We ran r2SCAN meta-GGA on Sc$_{6}$CuAl$_{5}$ (space group Cmmm) and found that its reflectivity for light of wavelength 450 nm is 51 %, its reflectivity for light of wavelength 550 nm is 57 %, its reflectivity for light of wavelength 633 nm is 58 % and its reflectivity for light of wavelength 650 nm is 59 %.

We ran r2SCAN meta-GGA on La$_{4}$NbN$_{5}$ (space group I4) and found that its reflectivity for light of wavelength 450 nm is 24 %, its reflectivity for light of wavelength 550 nm is 19 %, its reflectivity for light of wavelength 633 nm is 12 % and its reflectivity for light of wavelength 650 nm is 12 %.

We ran r2SCAN meta-GGA on Ba$_{2}$IrPdIn$_{4}$ (space group Amm2) and found that its reflectivity for light of wavelength 450 nm is 48 %, its reflectivity for light of wavelength 550 nm is 48 %, its reflectivity for light of wavelength 633 nm is 54 % and its reflectivity for light of wavelength 650 nm is 54 %.

When CaNi2Al (space group Pmmn) is calculated with r2SCAN meta-GGA, the reflectivity for light of wavelength 450 nm is 53 %, the reflectivity for light of wavelength 550 nm is 53 %, the reflectivity for light of wavelength 633 nm is 59 % and the reflectivity for light of wavelength 650 nm is 60 %.

We ran r2SCAN meta-GGA on SrIn2Sn6 (space group Cmmm) and found that its reflectivity for light of wavelength 450 nm is 77 %, its reflectivity for light of wavelength 550 nm is 79 %, its reflectivity for light of wavelength 633 nm is 78 % and its reflectivity for light of wavelength 650 nm is 78 %.

When V$_{3}$Co$_{5}$ (space group Cmmm) is calculated with r2SCAN meta-GGA, the reflectivity for light of wavelength 450 nm is 64 %, the reflectivity for light of wavelength 550 nm is 60 %, the reflectivity for light of wavelength 633 nm is 60 % and the reflectivity for light of wavelength 650 nm is 60 %.

When Ba$_{2}$Pt$_{4}$ZnGa$_{3}$ (space group P$\bar{4}$m2) is calculated with r2SCAN meta-GGA, the reflectivity for light of wavelength 450 nm is 44 %, the reflectivity for light of wavelength 550 nm is 56 %, the reflectivity for light of wavelength 633 nm is 61 % and the reflectivity for light of wavelength 650 nm is 60 %.

When ordered ScHf$_{0.25}$Zr$_{0.75}$N$_{2}$ (space group R$\bar{3}$m) is calculated with r2SCAN meta-GGA, the reflectivity for light of wavelength 450 nm is 9 %, the reflectivity for light of wavelength 550 nm is 66 %, the reflectivity for light of wavelength 633 nm is 85 % and the reflectivity for light of wavelength 650 nm is 87 %.